First-principles data

Ti3Co2NiSi3 (Amm2), (110) surface, 6.9 Å film by PBE → density of states within about 0.2 eV of the Fermi level 0.844 states/eV per atom
beta-tin Si by r2SCAN → density of states within about 0.2 eV of the Fermi level 0.329 states/eV per atom, mean Fermi velocity 13.15 10⁵ m/s
TiNbSi4 (F222, orthorhombic), (110)-oriented surface, 4.1 Å slab by PBEsol (remark: doubtful) → density of states within about 0.2 eV of the Fermi level 0.763 states/eV per atom
MoP (P-6m2, hexagonal) by PBE → density of states within about 0.2 eV of the Fermi level 0.376 states/eV per atom, mean Fermi velocity 6.399 10⁵ m/s
TaNbSe3 (P21/m, monoclinic), (010)-oriented surface, 6.9 Å slab by RPBE → density of states within about 0.2 eV of the Fermi level 0.480 states/eV per atom
K (Im-3m), (001) surface, 13.0 Å film by WC (remark: doubtful: the k-mesh, or the interpolation on it, may be too coarse) → density of states within about 0.2 eV of the Fermi level 0.808 states/eV per atom
WReS3Te (P21/m, monoclinic), 2D sheet, 1 ML by r²SCAN+rVV10 → density of states within about 0.2 eV of the Fermi level 0.421 states/eV per atom
TiSnS4 (P2/m, monoclinic) by r2SCAN → density of states within about 0.2 eV of the Fermi level 0.109 states/eV per atom
WIrO4 (Cmmm, orthorhombic) by PBE → density of states within about 0.2 eV of the Fermi level 0.277 states/eV per atom
Fe2Co, slab model of the (010) surface, slab thickness ca. 8 Å, Miller indices {110} in the underlying cubic lattice, Ru substitution at the outermost Fe positions by PBE → density of states within about 0.2 eV of the Fermi level 1.254 states/eV per atom, spin polarisation near the Fermi level -5.38 %, largest spin moment on one atom 2.344 μB
Pt4InSb (C2/m, monoclinic), (010)-oriented surface, 5.9 Å slab by RPBE → density of states within about 0.2 eV of the Fermi level 0.628 states/eV per atom
CoNiSi4 (P4/mmm, tetragonal) by PBE → density of states within about 0.2 eV of the Fermi level 0.187 states/eV per atom
hexagonal Laves phase HfAl2, (10-10)-oriented surface, 9.1 Å slab by PBE → density of states within about 0.2 eV of the Fermi level 0.496 states/eV per atom
NiMg (Pm-3m, cubic) by r²SCAN+rVV10 → density of states within about 0.2 eV of the Fermi level 0.568 states/eV per atom, mean Fermi velocity 4.111 10⁵ m/s
HfSeTe (P3m1, trigonal) by MS2 → density of states within about 0.2 eV of the Fermi level 0.148 states/eV per atom
VPtSe2Te2 (Cm), sheet, 2 layers by optB88-vdW → density of states within about 0.2 eV of the Fermi level 0.521 states/eV per atom, spin polarisation near the Fermi level 51.56 %, largest spin moment on one atom 0.929 μB
Th2Ag, slab model of the (101) surface, thickness ≈ 9 Å, Hg substituted for the outermost Ag by PBEsol → density of states within about 0.2 eV of the Fermi level 1.394 states/eV per atom
TiSTe (P3m1, trigonal), 2D sheet, 2-layer slab by PBE → density of states within about 0.2 eV of the Fermi level 0.417 states/eV per atom
MoIr (R-3m), (10-10) surface, 3.9 Å film by r²SCAN+rVV10 → density of states within about 0.2 eV of the Fermi level 0.959 states/eV per atom
Hf2Au, slab model of the (001) surface, approximately 12 Å thick by PBE → density of states within about 0.2 eV of the Fermi level 1.398 states/eV per atom
NiAu (R-3m, rhombohedral) by PBEsol → density of states within about 0.2 eV of the Fermi level 1.299 states/eV per atom, mean Fermi velocity 2.897 10⁵ m/s, spin polarisation near the Fermi level -68.85 %, largest spin moment on one atom 0.483 μB
HfC, slab model of the (001) surface, thickness ≈ 12 Å, W substituted for the outermost Hf by WC → density of states within about 0.2 eV of the Fermi level 0.531 states/eV per atom
WMoN (Imma, orthorhombic) by PBE → density of states within about 0.2 eV of the Fermi level 0.512 states/eV per atom
CrB-type BaPb, (001)-oriented surface, 7.2 Å slab by AM05 → density of states within about 0.2 eV of the Fermi level 0.920 states/eV per atom